Computed values

B4 Fe2 Mo1 [Immm], -1.5% uniaxial strain along [010] by PBEsol → magnetization M 0.20 μ_B/atom